First-principles data

Task: estimate the DFT (LDA) result for Ca₂Pt₂In (C2/c).
Answer: near-Fermi-level density of states (DOS, window half-width ≈ 0.4 eV) 0.393 states/eV per atom

Task: estimate the SOGGA result for a neutral Mo monovacancy (VMo) in TiMoGe₄ (C2/m) (36-atom simulation cell).
Answer: near-Fermi-level density of states (DOS, window half-width ≈ 0.4 eV) 0.492 states/eV per atom

Task: estimate the DFT (r2SCAN) result for Ba2RuRhGe2 (P-4m2).
Answer: near-Fermi-level density of states (DOS, window half-width ≈ 0.4 eV) 0.599 states/eV per atom

Task: estimate the DFT (LDA) result for Hf3ZrIr4Sb4 (P-42m).
Answer: near-Fermi-level density of states (DOS, window half-width ≈ 0.4 eV) 0.323 states/eV per atom and alloy formation enthalpy from the P4̄2m parent compounds HfIrSb and ZrIrSb 13.62 meV atom⁻¹

Task: estimate the hybrid DFT (HSE06) result for cubic Laves phase TiCo₂.
Answer: near-Fermi-level density of states (DOS, window half-width ≈ 0.4 eV) 0.909 states/eV per atom

Q: What does vdW-DF-cx give for InAl₅ (P2/m) (remark: doubtful)?
A: The near-Fermi-level density of states (DOS, window half-width ≈ 0.4 eV) is 0.363 states/eV per atom.

Q: What does hybrid DFT (HSE06) give for Pd incorporated on the Co sublattice (PdCo) (next to 3 Co and 5 Ni) in Y₂Co₅Ni₅ (Pmmm) (on 1 of 10 sublattice sites) (remark: doubtful: the cells may be in different spin or electronic states, so their differences needn't come from the stated change)?
A: The near-Fermi-level density of states (DOS, window half-width ≈ 0.4 eV) is 0.317 states/eV per atom, the DOS spin polarization near E_F is -18.01 %, the total spin magnetic moment of the cell is 21.08 μB and the maximum local spin moment is 2.156 μB.

Q: What does DFT-PBEsol give for Cr₃N (P312)?
A: The near-Fermi-level density of states (DOS, window half-width ≈ 0.4 eV) is 0.992 states/eV per atom.

Q: What does r2SCAN-L give for a neutral Mo vacancy (next to 2 S and 4 Se) in NbMo3S3Se5 (Cm) (24-atom cell)?
A: The near-Fermi-level density of states (DOS, window half-width ≈ 0.4 eV) is 0.490 states/eV per atom.

Task: estimate the BEEF-vdW result for In incorporated on the B sublattice (InB) (next to 2 C) in B₁₃C₂ (R3̄m) (on 1 of 26 sublattice sites).
Answer: near-Fermi-level density of states (DOS, window half-width ≈ 0.4 eV) 0.119 states/eV per atom

Task: estimate the r2SCAN+D3(BJ)-ATM result for Ba₂PdAu₆Si (R3̄m).
Answer: near-Fermi-level density of states (DOS, window half-width ≈ 0.4 eV) 0.366 states/eV per atom

Q: What does HSE06+D3(BJ) give for Zr₄SnSe₅Te₅ (P3m1)?
A: The near-Fermi-level density of states (DOS, window half-width ≈ 0.4 eV) is 0.156 states/eV per atom.

Task: estimate the DFT-PBEsol result for InAlAs₂ (Amm2).
Answer: near-Fermi-level density of states (DOS, window half-width ≈ 0.4 eV) 0.329 states/eV per atom

Task: estimate the r2SCAN+SOC result for a neutral C monovacancy (VC) (next to 2 Si and 2 Ta) in TaSiC₂ (P4̄m2) (32-atom simulation cell).
Answer: near-Fermi-level density of states (DOS, window half-width ≈ 0.4 eV) 0.308 states/eV per atom

Q: What does r2SCAN+SOC give for a neutral Cu monovacancy (VCu) (next to 4 Au and 8 Cu) in AuCu₄ (Immm) (35-atom simulation cell)?
A: The near-Fermi-level density of states (DOS, window half-width ≈ 0.4 eV) is 0.287 states/eV per atom.

Q: What does DFT-PBEsol give for vanadium incorporated on the Ir sublattice in Sc₂Ir₂O₇ (Fd3̄m) (on 1 of 8 sublattice sites)?
A: The near-Fermi-level density of states (DOS, window half-width ≈ 0.4 eV) is 0.481 states/eV per atom, the DOS spin polarization near E_F is -3.63 %, the total spin magnetic moment of the cell is 1.208 μB and the maximum local spin moment is 0.267 μB.